{"formula": "ScO2", "sg": "C2/m", "xc": "r²SCAN with the gap of HSE06, with independent particles", "extinction coefficient k of the film at 193 nm": 0.30, "thin-film refractive index (n) at λ = 193 nm": 2.68}
{"formula": "Ca7Tl3N2", "sg": "Cmmm", "xc": "r²SCAN, with independent particles", "extinction coefficient k of the film at 193 nm": 1.23, "thin-film refractive index (n) at λ = 193 nm": 1.03, "film thickness required to reach an optical density of 3 at 193 nm [nm]": 91}
{"formula": "Zr6CuO", "sg": "P-1", "xc": "r²SCAN, with independent particles", "extinction coefficient k of the film at 193 nm": 1.98, "thin-film refractive index (n) at λ = 193 nm": 1.14, "film thickness required to reach an optical density of 3 at 193 nm [nm]": 56}
{"formula": "Ta4Co2C", "sg": "Fd-3m", "xc": "r²SCAN, with independent particles", "extinction coefficient k of the film at 193 nm": 2.20, "thin-film refractive index (n) at λ = 193 nm": 1.69, "film thickness required to reach an optical density of 3 at 193 nm [nm]": 49}
{"formula": "AgCr2Te4", "sg": "Fd-3m", "xc": "r²SCAN, with independent particles", "extinction coefficient k of the film at 193 nm": 1.44, "thin-film refractive index (n) at λ = 193 nm": 1.63}
{"formula": "Ho2Ni2Cd3", "sg": "Cmmm", "xc": "r²SCAN, with independent particles", "extinction coefficient k of the film at 193 nm": 1.69, "thin-film refractive index (n) at λ = 193 nm": 0.72, "film thickness required to reach an optical density of 3 at 193 nm [nm]": 68}
{"formula": "La9Pb3C2", "sg": "P-3m1", "xc": "r²SCAN, with independent particles", "extinction coefficient k of the film at 193 nm": 1.86, "thin-film refractive index (n) at λ = 193 nm": 0.65}
{"formula": "Ni5Se8", "sg": "F-43m", "xc": "r²SCAN+rVV10, with independent particles", "extinction coefficient k of the film at 193 nm": 1.19, "thin-film refractive index (n) at λ = 193 nm": 1.74}